First-principles data

Calculations on monoclinic Mg2MnCl6 (C2/m) with HSE06 yield a net spin moment of 0.56 Bohr magnetons per atom.
Calculations on the trigonal Cs3Cl2Br (11-20) surface (P-3m1) (9.9 Å film) with HSE06@PBE yield an ionization potential (IP) of 6.12 eV.
Calculations on hexagonal Mg2CoSn (P63/mmc) with r2SCAN yield a cell length a of 4.392 Å, a cell length c of 8.657 Å, a density ρ of 5.197 g/cm^3, an average nearest-neighbor distance of 2.681 Å and a minimum distance between any two atoms of 2.535 Å.
Calculations on the monoclinic HgZnSSe (010) surface (Pm) (10.1 Å film) with r2SCAN yield an ionization potential (IP) of 5.86 eV.
With vdW-DF2, we obtain for a neutral P-on-Au antisite in La2Pd3AuP4 (P-4m2) (40-atom cell) a N(E) within ~0.4 eV of EF of 0.367 states/eV per atom.
Calculations on In on the Zn site (In_Zn) (next to 4 Al, 4 Ta and 4 Zn) in orthorhombic Ta2Zn3Al3 (Pmmm) (1 in 12) with HISS yield a N(E) within ~0.4 eV of EF of 0.254 states/eV per atom.
Calculations on rhombohedral CsO3Cl (R3m) with PBEsol yield an E_f of -0.87 eV per atom. Experimentally, it has a formation enthalpy of -395.8 kJ/mol (single crystal, 298 K).
Calculations on C on the O site (C_O) in tetragonal LaSnO (P4/nmm) (1 in 8) with HSE06 yield a substitutional energy of 8.39 eV.